Task: estimate the PBE+D3(BJ) result for a 2D form of HfS6TaZr (space group Cm, monoclinic) (1-layer).
Answer: E_form -1.39 eV per atom

Task: estimate the PET-OMat-S+D3(BJ) (machine-learned potential) result for neutral antisite Se on the S sublattice (Se_S) (site 5 of 7) in ordered WS1.75Se0.25 (space group Pm, monoclinic) (24-site supercell, all Δμ = 0 relative to the elemental phases).
Answer: ΔEf 0.63 eV